Computed values

Crystal & Space group & Theory & E$_{b}$ (hydrogenic donor) [meV] & Effective Bohr radius of a hydrogenic donor [Å] & Static permittivity ε$_{s}$ in the screened Coulomb potential of a point charge \\
\hline
In$_{2}$GeI$_{8}$ & No. 12 & r2SCAN+rVV10 & 102.56 & 8.2 & 8.8 \\
Cd$_{5}$Te$_{4}$S & No. 160 & r2SCAN+rVV10 & 13.9 & 48.7 & 10.7 \\
stannite CZGeS & - & r²SCAN & 23.1 & 29.9 & 10.4 \\
strontium bismuth sulfide Sr$_{2}$Bi$_{2}$S$_{5}$ & No. 164 & r²SCAN & 19.0 & 14.3 & 27.9 \\
InSbSe & No. 55 & r2SCAN+rVV10 & 11.3 & 48.3 & 13.2 \\
chalcopyrite copper aluminum selenide & - & r²SCAN & 27.7 & 29.3 & 8.9 \\
Zn$_{5}$TeSe$_{4}$ & No. 82 & LDA & 11.3 & 60.8 & 10.5 \\
magnesium cadmium telluride MgCd$_{2}$Te$_{3}$ & No. 9 & r2SCAN+rVV10 & 23.6 & 33.2 & 9.2 \\
calcium zirconium oxide Ca$_{2}$Zr$_{3}$O$_{8}$ & No. 12 & r²SCAN & 129.9 & 3.75 & 15.9 \\
Ca$_{4}$Al$_{2}$Si$_{2}$O$_{11}$ & No. 5 & r²SCAN & 48.5 & 9.7 & 15.4 \\
lithium zinc aluminum selenide LiZn$_{2}$AlSe$_{4}$ & No. 121 & r²SCAN & 40.9 & 21.3 & 8.3 \\
Mg2SeS & P-4m2 & r2SCAN+rVV10 & 103.7 & 10.9 & 6.4 \\
magnesium cadmium sulfide Mg$_{2}$CdS$_{3}$ & No. 43 & r²SCAN & 82.6 & 12.4 & 7.1 \\
RbSbTe$_{2}$ & No. 166 & r2SCAN+rVV10 & 3.1 & 69.3 & 36.9 \\
GeSiS$_{4}$ & No. 82 & r2SCAN+rVV10 & 215.2 & 4.4 & 7.8 \\
chalcopyrite CuGaTe2 & I-42d & r2SCAN+rVV10 & 6.1 & 88.7 & 13.3 \\